DFT results

compound  symmetry  system  method  result
Br6VZr  #162  pressurized to 3 GPa  r2SCAN+D3(BJ)  net moment 0.00 μB per atom
Mg4PbSeTe4  #139  pressurized to 4 GPa  DFT-PBEsol  volume 24.6 Å³ per atom
Ba2CdO3  #15  -  DFT-PBEsol  lowest optical phonon at the zone centre (negative if imaginary) 45.42 cm⁻¹; mean electronic relative permittivity 4.620; long-wavelength refractive index (mean over directions) 2.149
GaNaSSe  #24  -  HISS  volume 24.4 Å³ per atom